{"formula": "Ti2Rh2AsP", "sg": "P-4m2", "xc": "DFT (r2SCAN)", "lowest ω_opt(Γ) (< 0 if imaginary) [1/cm]": 145.3}
{"formula": "BaCa4Cd", "sg": "P4/mmm", "case": "-3% (001) biaxial strain", "xc": "PET-OMAD-S (machine-learned potential)", "lowest ω_opt(Γ) (< 0 if imaginary) [1/cm]": 33.60}
{"formula": "Cs2Li4PSb", "sg": "Pmm2", "xc": "DFT (PBEsol)", "lowest ω_opt(Γ) (< 0 if imaginary) [1/cm]": 28.27}
{"formula": "NiAs-type AlAs", "sg": "P63/mmc", "case": "+1.2% (0001) biaxial strain", "xc": "DFT (r2SCAN)", "lowest ω_opt(Γ) (< 0 if imaginary) [1/cm]": 153.8}
{"formula": "MgZnGa", "sg": "F-43m", "xc": "GAM", "lowest ω_opt(Γ) (< 0 if imaginary) [1/cm]": 140.7}
{"formula": "RbHgGaF6", "sg": "P312", "xc": "SevenNet-0 (machine-learned potential)", "lowest ω_opt(Γ) (< 0 if imaginary) [1/cm]": 41.00}
{"formula": "Zr2Si2TeSe", "sg": "P4mm", "case": "-1% biaxial strain in the (110) plane", "xc": "hybrid DFT (HSE06)", "lowest ω_opt(Γ) (< 0 if imaginary) [1/cm]": 90.48}
{"formula": "SrIn2O4", "sg": "Pnma", "case": "-1.2% uniaxial strain along [001]", "xc": "DFT (r2SCAN)", "lowest ω_opt(Γ) (< 0 if imaginary) [1/cm]": 71.63, "average high-frequency dielectric constant": 4.179, "long-wavelength index of refraction (isotropic average)": 2.044}
{"formula": "YScV2O8", "sg": "I-4", "case": "-0.75% (001) biaxial strain", "xc": "DFT (r2SCAN)", "lowest ω_opt(Γ) (< 0 if imaginary) [1/cm]": 158.3, "average high-frequency dielectric constant": 5.058, "long-wavelength index of refraction (isotropic average)": 2.249, "birefringence Δn (n_e − n_o)": -0.126}
{"formula": "K2Mg2AsSb", "sg": "P4mm", "xc": "DFT (PBEsol)", "lowest ω_opt(Γ) (< 0 if imaginary) [1/cm]": 86.71, "direction-averaged lattice contribution to the thermal conductivity at 300 K [W/m-K]": 2.642, "κ_L (⊥ c, 300 K) [W/m-K]": 3.426, "isotropic average of the lattice thermal conductivity tensor at 300 K in the absence of isotopic disorder [W/m-K]": 2.677}
{"formula": "Mg3Zn4Te7", "sg": "R3m", "xc": "DFT (PBEsol)", "lowest ω_opt(Γ) (< 0 if imaginary) [1/cm]": 17.95, "average high-frequency dielectric constant": 7.500, "long-wavelength index of refraction (isotropic average)": 2.739}
{"formula": "Zr2TiNi", "sg": "P4/mmm", "xc": "DFT (PBEsol)", "lowest ω_opt(Γ) (< 0 if imaginary) [1/cm]": 113.4}
{"formula": "CoNiSn2", "sg": "P-3m1", "xc": "DFT (PBEsol)", "lowest ω_opt(Γ) (< 0 if imaginary) [1/cm]": 143.7, "phonon-limited basal-plane resistivity at 300 K [micro-ohm cm]": 7.115, "phonon-limited electrical resistivity ρ_c at 300 K [micro-ohm cm]": 17.52, "total EPC strength λ": 0.272, "electron mean free path (EMFP) at 300 K [nm]": 10.28}
{"formula": "ordered Zr0.5Ti0.5Ge", "sg": "P2/m", "xc": "DFT (PBEsol)", "lowest ω_opt(Γ) (< 0 if imaginary) [1/cm]": 80.82}
{"formula": "CsRbK2Cd4As4", "sg": "C2/m", "case": "-1.2% axial strain in the [001] direction", "xc": "MACE-MPA-0 (machine-learned potential)", "lowest ω_opt(Γ) (< 0 if imaginary) [1/cm]": 30.62}
{"formula": "FeNi3S4", "sg": "P-43m", "xc": "DFT (PBEsol)", "lowest ω_opt(Γ) (< 0 if imaginary) [1/cm]": 121.2}
{"formula": "IrNiCu", "sg": "I4mm", "case": "at 7.5 GPa", "xc": "PET-OMat-S (machine-learned potential)", "lowest ω_opt(Γ) (< 0 if imaginary) [1/cm]": 145.6}
{"formula": "TiSnPtS6", "sg": "R3", "case": "+2.4% (0001) biaxial strain", "xc": "rVV10", "remark": "doubtful: the cells may differ in a second way, such as a distortion that only some of them made, so their differences needn't come from the stated change", "lowest ω_opt(Γ) (< 0 if imaginary) [1/cm]": 68.90}
{"formula": "NiAs-type PtSn", "sg": "P63/mmc", "xc": "BLYP", "lowest ω_opt(Γ) (< 0 if imaginary) [1/cm]": 59.07}
{"formula": "Co2AlSi2", "sg": "P-3m1", "case": "+0.75% (10-10) biaxial strain", "xc": "DFT (r2SCAN)", "lowest ω_opt(Γ) (< 0 if imaginary) [1/cm]": 215.3}
{"formula": "BaSbO3", "sg": "R-3", "xc": "HISS+SOC", "lowest ω_opt(Γ) (< 0 if imaginary) [1/cm]": 13.37}
{"formula": "L12 TaRh3", "sg": "Pm-3m", "case": "+2.4% uniaxial strain along [001]", "xc": "DFT (LDA)", "lowest ω_opt(Γ) (< 0 if imaginary) [1/cm]": 120.5}
{"formula": "Ti6InBi", "sg": "P-6m2", "xc": "HISS", "lowest ω_opt(Γ) (< 0 if imaginary) [1/cm]": 80.36}
{"formula": "La5LuIn2N2", "sg": "I4/mmm", "xc": "DFT (r2SCAN)", "lowest ω_opt(Γ) (< 0 if imaginary) [1/cm]": 32.56}